With r2SCAN+rVV10, we obtain for the reaction Ru(CO)3(chd·H)* + H2 → Ru(CO)2(chd·H)(H2)* + CO on amorphous TiO2 with 4.1 OH per nm², carrying the product of O-H* + Ru(chd)(CO)3 → O-Ru(CO)3(chd·H)* (1.46 nm² cell) (remark: not checked against measurements; a lower path may exist; one patch of a glass that a learned potential made; the ligand could probably leave far faster unaided) an activation energy from the adsorbed state of 1.43 eV and a ΔE‡ relative to the separated reactants of 1.29 eV.
Calculations on the reaction O-H* + Ru(EtCp)2 → O-Ru(EtCp)* + EtCpH (Ru(EtCp)2 = bis(ethylcyclopentadienyl)ruthenium) at a full inhibitor layer of (dimethylamino)trimethylsilane (bound by SiMe3(NMe2) + H* → SiC3H9* + C2H7N; 2.8 per nm²) on (0001)-oriented wurtzite ZnO with a hydroxyl-terminated surface carrying 5.6 bridged OH groups/nm² (surface cell area 1.44 nm²) with HSE06-D3(BJ)//r2SCAN+rVV10 (remark: not checked against measurements; from a constrained structure, not a true saddle; the polar slab has an unscreened field) yield a ΔE‡ relative to the separated reactants of 4.61 eV, an activation energy from the adsorbed state of 5.16 eV and a ΔE_TS, inhibited minus uninhibited surface, each at its best site of 3.64 eV.
Calculations on the reaction C4H9S* + H* → BuSH at a full inhibitor layer of butanethiol (bound by BuSH + NH2* → C4H9S* + NH3; 3.8 per nm²) on aminated monoclinic HfO2(001), with 3.8 bridging NH2 and 3.8 bridging OH per nm² (1.06 nm² cell) with transition-state theory on optB88-vdW//r2SCAN+rVV10 (remark: r2SCAN+rVV10 missed its lab check on layers' densities and losses; a lower path may exist; the slab has a lower form) yield an Arrhenius activation energy in the forward direction at 250 °C of 0.81 eV, a log10 of the forward rate constant in s⁻¹ at 250 °C of 5.8 and a log k_b (base 10, backward reaction, s⁻¹) at 250 °C of 7.8.
Calculations on the reaction Ru(tmm)(CO)3 → C7H5O3Ru* + H* (by C-H scission; Ru(tmm)(CO)3 = tricarbonyl(trimethylenemethane)ruthenium) at a full inhibitor layer of (dimethylamino)trimethylsilane (bound by SiMe3(NMe2) → SiC5H14N* + ½ H2; 2.0 per nm²) on clean (111) surface of rhodium (surface cell area 0.99 nm², p = 10 Pa) with transition-state theory on rev-vdW-DF2//r2SCAN+rVV10 (remark: not checked against measurements; its electronic state is in doubt; r2SCAN+rVV10's magnetism here may be an artefact; with estimated vibrations) yield an Arrhenius activation energy at 250 °C, relative to the adsorbed state of 1.00 eV, a log10(k/s⁻¹) from the adsorbed state at 250 °C of 1.7, a log k_b (base 10, backward reaction, s⁻¹) at 250 °C of 8.1 and a log10 of the reactive sticking coefficient at 250 °C of -10.6.
With r2SCAN+rVV10, we obtain for the reaction Ru(tmm)(CO)3 → C7H5O3Ru* + H* (by C-H scission; Ru(tmm)(CO)3 = tricarbonyl(trimethylenemethane)ruthenium) at a full inhibitor layer of butanal (bound by butanal → C4H7O* + ½ H2; 6.1 per nm²), less one molecule per cell, on clean (0001) surface of cobalt (surface cell area 1.47 nm²) (remark: not checked against measurements; an unconfirmed saddle; the inhibitors move aside, over an unknown barrier; the reference layer relaxed to a lower form; the top may be a constrained point on the way into the layer) a ΔE‡ relative to the separated reactants of 1.41 eV, an activation energy from the adsorbed state of 1.79 eV and a ΔE_TS, inhibited minus uninhibited surface, each at its best site of 3.80 eV.
With rev-vdW-DF2//r2SCAN+rVV10, we obtain for bis(acetylacetonato)dioxomolybdenum adsorbed on a full inhibitor layer of acetylacetone (enol) (bound by Hacac → C5H7O2* + ½ H2; 2.7 per nm²) on bare W(110) (1.48 nm² cell) (remark: not checked against measurements) a ΔE_ads for the molecularly adsorbed state (negative = stable) of -0.75 eV.
With transition-state theory on rev-vdW-DF2//r2SCAN+rVV10, we obtain for the reaction [C5H6O2]H* + Hf(NEtMe)4 → [C5H6O2]Hf(NEtMe)3* + HNEtMe (Hf(NEtMe)4 = tetrakis(ethylmethylamido)hafnium) at a full inhibitor layer of acetylacetone (enol) (bound by Hacac → C5H7O2* + ½ H2; 2.5 per nm²) on clean (0001) surface of ruthenium (surface cell area 1.57 nm², p = 10 Pa) (remark: not checked against measurements; with estimated vibrations) a base-10 logarithm of the product desorption rate constant in s⁻¹ at 250 °C of 12.7.
Calculations on tetrakis(tert-butoxo)hafnium adsorbed on amorphous InGaZnO4 with 6.9 OH per nm² (2.33 nm² cell, gas at 10 Pa) with transition-state theory on ωB97M-V//r2SCAN+rVV10 (remark: not checked against measurements; includes a rearrangement of the surface; one patch of a glass that a learned potential made; the adsorbed molecule has a nearly broken bond; the slab has a lower form) yield a log10 θ_eq of the intact molecule at 250 °C, neglecting reactions of 0.0.
With r2SCAN+rVV10, we obtain for the reaction Si(OH)(OtBu)3 → C12H27O4Si* + H* (by O-H scission, and then H2O leaves to the gas; Si(OH)(OtBu)3 = tris(tert-butoxy)(hydroxy)silane) at a full inhibitor layer of (dimethylamino)trimethylsilane (bound by SiMe3(NMe2) + H* → SiC3H9* + C2H7N; 2.8 per nm²) on amorphous SiO2 surface with an OH density of 4.1 nm⁻² (surface cell area 1.45 nm²) (remark: not checked against measurements; one patch of a glass that a learned potential made; the slab has a lower form) an energy of the adsorbed products relative to the separated reactants of 1.96 eV and a net reaction energy with reactants and products at infinite separation of 2.13 eV.
Calculations on dicarbonyl(cyclopentadienyl)cobalt adsorbed on a full inhibitor layer of aniline (bound by aniline → C6H6N* + ½ H2; 5.4 per nm²), less one molecule per cell, on clean (111) surface of copper (surface cell area 1.48 nm²) with r2SCAN+rVV10 (remark: not checked against measurements) yield a ΔE_ads for the molecularly adsorbed state (negative = stable) of -0.45 eV.
Calculations on the reaction Hf(OiPr)4 → C12H27HfO4* + H* (by C-H scission; Hf(OiPr)4 = tetraisopropoxohafnium) on clean (111) surface of platinum (surface cell area 1.67 nm²) with RPBE//r2SCAN+rVV10 (remark: not checked against measurements; its electronic state is in doubt) yield a reaction energy from the separated reactants to the adsorbed products, with the surface annealed of 0.73 eV.
Calculations on the reaction Ru(C6H6)(chd) → C12H13Ru* + H* (by C-H scission, on the surface's metal atoms; Ru(C6H6)(chd) = (benzene)(1,3-cyclohexadiene)ruthenium) on uncovered cubic TaN(100) in a distorted form (surface cell area 1.54 nm²) with RPBE//r2SCAN+rVV10 (remark: r2SCAN+rVV10 missed its lab check on barriers; a higher saddle may lie on the way; a lower path may exist; a structure isn't fully relaxed; crowded by its periodic images; its electronic state is in doubt; the adsorbed molecule has a nearly broken bond; the ideal slab's distortion is peculiar to this cell) yield an activation energy from the adsorbed state of 0.94 eV.
Calculations on MoCl5 adsorbed on a full inhibitor layer of benzoic acid (bound by PhCOOH → C7H5O2* + ½ H2; 2.0 per nm²) on bare Mo(110) (1.54 nm² cell, gas at 10 Pa) with transition-state theory on rev-vdW-DF2//r2SCAN+rVV10 (remark: not checked against measurements; with estimated vibrations) yield a log10 θ_eq of the intact molecule at 400 °C, neglecting reactions of -0.5.
Calculations on the reaction [C4H9S]* + WOCl4 → Cl* + [C4H9S]WOCl3* at a full inhibitor layer of butanethiol (bound by BuSH → C4H9S* + ½ H2; 5.6 per nm²), less one molecule per cell, on bare TiN(100) (1.78 nm² cell, gas at 10 Pa) with transition-state theory on r2SCAN+rVV10 (remark: not checked against measurements; from a constrained structure, not a true saddle; other bonds change too; the adsorbed precursor is ionized, so this holds only at about one per cell; the reference layer relaxed to a lower form; the top may be a constrained point on the way into the layer; with estimated vibrations) yield an Arrhenius activation energy at 400 °C, relative to the adsorbed state of 0.51 eV, a log₁₀ of the Arrhenius prefactor for the surface reaction starting from the adsorbed state, in s⁻¹, at 400 °C of 12.2, a log10(k/s⁻¹) from the adsorbed state at 400 °C of 8.4 and a log10 of the gross forward rate per site in s⁻¹ at 400 °C, not corrected for the reverse reaction of 1.8.
Calculations on the reaction O-H* + Hf(NMe2)4 → O-Hf(NMe2)3* + HNMe2 (Hf(NMe2)4 = tetrakis(dimethylamido)hafnium) at a full inhibitor layer of bis(dimethylamino)dimethylsilane (bound by SiMe2(NMe2)2 + H* → SiC4H12N* + C2H7N; 2.0 per nm²) on amorphous MoO3 with 4.1 OH per nm² (a model of molybdenum's native oxide) (1.46 nm² cell) with optB88-vdW//r2SCAN+rVV10 (remark: not checked against measurements; one patch of a glass that a learned potential made) yield an energy of the adsorbed products relative to the separated reactants of -2.12 eV and a net reaction energy with reactants and products at infinite separation of -1.05 eV.
Calculations on the reaction Mo(cht)(CO)2* + H2 → MoH(CO)2(cht·H)* (and then MoC9H10O2 leaves to the gas) on AlN(0001), with NH2 on three in four of the top Al atoms and NH3 on the rest, carrying the product of Mo(cht)(CO)3 → Mo(cht)(CO)2* + CO (1.00 nm² cell, gas at 10 Pa) with transition-state theory on r2SCAN+rVV10 (remark: not checked against measurements; the polar slab has an unscreened field) yield a log₁₀ of the Arrhenius prefactor for the surface reaction starting from the adsorbed state, in s⁻¹, at 250 °C of 11.0 and a log10(k/s⁻¹) from the adsorbed state at 250 °C of -3.6.
With r2SCAN+rVV10, we obtain for H2 adsorbed on disordered RuO2 layer on Ru(0001), with 3.8 OH per nm² (a model of ruthenium's native oxide), carrying the product of O-H* + MoF6 → O-MoF5* + HF (1.57 nm² cell) (remark: one patch of a glass that a learned potential made; the precursor's own reaction is doubtful) a minimum interatomic distance between H of the adsorbed molecule and Ru of the substrate surface of 2.54 angstrom and a net charge of the adsorbed molecule by Bader charge analysis of 0.03 e.
Calculations on the reaction O-[C6H11]* + MoCl5 → O-MoCl4* + [C6H11]Cl* at a full inhibitor layer of 3-hexyne (bound by hexyne + H* → C6H11*; 2.8 per nm²) on wurtzite CoO(0001) with 5.7 bridging OH per nm² (a model of cobalt's native oxide) (1.40 nm² cell) with rev-vdW-DF2//r2SCAN+rVV10 (remark: not checked against measurements; a higher saddle may lie on the way; an unconfirmed saddle; other bonds change too; this method nearly closes the oxide's gap) yield a ΔE‡ relative to the separated reactants of 1.61 eV.
Calculations on the reaction O-H* + MoO2Cl2 → O-MoOCl2(OH)* on hydroxylated hexagonal La2O3(0001), with 10.0 OH per nm² (1.20 nm² cell) with rev-vdW-DF2//r2SCAN+rVV10 (remark: r2SCAN+rVV10 missed its lab check on barriers; a higher saddle may lie on the way; includes a surface proton's move; other bonds change too; the saddle may be that of another motion; the slab has a lower form; the surface has many forms, and lower ones may exist) yield an activation energy from the adsorbed state of 0.89 eV.
With transition-state theory on rev-vdW-DF2//r2SCAN+rVV10, we obtain for the reaction O-H* + MoCl5 → O-MoCl4* + HCl at a full inhibitor layer of FC6H4NH2 (bound by FC6H4NH2 + OH* → C6H5NF* + H2O; 3.6 per nm²) on amorphous Al2O3 surface with an OH density of 7.2 nm⁻² (surface cell area 1.11 nm², p = 10 Pa) (remark: not checked against measurements; from a constrained structure, not a true saddle; one patch of a glass that a learned potential made; the adsorbed precursor is ionized, so this holds only at about one per cell; the slab has a lower form; with estimated vibrations) a log10(k/s⁻¹) from the adsorbed state at 400 °C of -1.1.
Calculations on tricarbonyl(trimethylenemethane)ruthenium adsorbed on pristine W-terminated WC(0001) surface (surface cell area 0.88 nm², p = 10 Pa) with transition-state theory on rev-vdW-DF2//r2SCAN+rVV10 (remark: not checked against measurements; the adsorbed molecule has a nearly broken bond) yield a log10 θ_eq of the intact molecule at 250 °C, neglecting reactions of 0.0.
Calculations on the reaction O-[C6H11]* + Ru(EtCp)2 → O-Ru(EtCp)* + [C6H11]EtCp (Ru(EtCp)2 = bis(ethylcyclopentadienyl)ruthenium) at a full inhibitor layer of 3-hexyne (bound by hexyne + H* → C6H11*; 2.8 per nm²), less one molecule per cell, on Cu2O(100) with 5.6 bridging OH per nm² (a model of copper's native oxide) (1.43 nm² cell, gas at 10 Pa) with transition-state theory on HSE06-D3(BJ)//r2SCAN+rVV10 (remark: not checked against measurements; from a constrained structure, not a true saddle; with estimated vibrations) yield a log10 of the net turnover frequency in s⁻¹ at 150 °C, neglecting competing reactions of -42.2, a log10 of the net turnover frequency in s⁻¹ at 250 °C, neglecting competing reactions of -34.3 and a log10 of the net turnover frequency in s⁻¹ at 350 °C, neglecting competing reactions of -28.9.
Calculations on RuO4 adsorbed on β-Si3N4(0001) with 6.0 Cl and 6.0 NH per nm² (1.50 nm² cell) with transition-state theory on r2SCAN+rVV10 (remark: not checked against measurements) yield a log10(k_des/s⁻¹) for molecular desorption at 150 °C of 12.9.
With transition-state theory on r2SCAN+rVV10, we obtain for tricarbonyl(trimethylenemethane)ruthenium adsorbed on a full inhibitor layer of (dimethylamino)trimethylsilane (bound by SiMe3(NMe2) → SiC5H14N* + H*; 2.7 per nm²), less one molecule per cell, on bare CoSi2(111), ending in a Si-Co-Si trilayer (1.10 nm² cell, gas at 10 Pa) (remark: not checked against measurements; with estimated vibrations) a log10 θ_eq of the intact molecule at 250 °C, neglecting reactions of -7.7.